Computed values

## Nb2VHfN4 (P2/m)
PET-OMAD-S (machine-learned potential) results
volume: 10.3 Å³/atom

## wurtzite ZnO (P63mc), +3% biaxial strain in the (11-20) plane, other dimensions held
HSE06@PBE results
theoretical band gap: 2.23 eV
measured: unstrained ZnO (wurtzite, P63mc): band gap 3.2 eV